First-principles data

DD-r2SCAN run on monoclinic HfO2 [P21/c], Te on O's site, on the O site with 3 Hf neighbours at a mean 2.08 Å, net spin 1 μB at charge +1 and 0 μB at charge 0 (remark: it has rearranged away from the named sites; one charge is never the lowest (negative U)) finished: offset ΔQ of the potential energy curve minima for charge states +1 and 0 = 3.74 amu^½ Å, maximum ionic displacement between the +1 and 0 charge states = 0.21 angstrom